Calculated properties

[r2SCAN] ilmenite-type LiNbO3 [R-3], In substituting for Nb, 1 in 8: substitutional energy = 9.33 eV